We ran HSE on Zn2GeTe4 [I-42m] and found that its computed smallest direct band-gap energy E_g,dir is 1.81 eV, its calculated density is 5.40 g/cm³ and its formation energy ΔE_cp relative to the most competing phases is 20 meV/atom. When Lu2Pd3Ga [P-3m1] is calculated with r²SCAN, the E_f is -0.85 eV per atom. When yttrium oxytelluride (Y2O2Te) [I4/mmm] is calculated with HSE, the computed E_g is 1.65 eV. We ran r²SCAN on Pd4Se [P-421c] and found that its width of the hyperbolic energy window is 0.00 eV, its chroma C* is 4, its lightness L* is 75, its CIELAB a* is 4, its CIELAB b* is 3 and its minimum ħω_p over polarizations is 2.30 eV.